At the r2SCAN+rVV10 level, HfCuSiP (P4/nmm, no. 129) shows a volume of 14.8 Å³ per atom.
According to MS-PBEl, Nb4AsP3 (Pmm2, no. 25) ((001) in-plane biaxial strain of -1.5%) has a volume of 16.0 Å³ per atom.
At the r2SCAN level, Ta3NbN4O4 (P1) shows a volume of 10.7 Å³ per atom.
According to TM, PdPtH6 (R-3) (+0.8% biaxial strain in the (10-10) plane) has a volume of 7.9 Å³ per atom.
At the vdW-DF-cx level, LiCuS (P63/mmc, no. 194) shows a volume of 14.5 Å³ per atom.
At the LDA level, Cu2Ga2SeSTe2 (C2, no. 5) shows a volume of 22.8 Å³ per atom.
At the r2SCAN level, AgIn2NiBiSb (C2, no. 5) (under 4 GPa pressure) shows a volume of 20.9 Å³ per atom.
At the r2SCAN level, Ga3AlN2P2 (Cm) (+1.5% uniaxial strain along [010]) shows a volume of 15.3 Å³ per atom.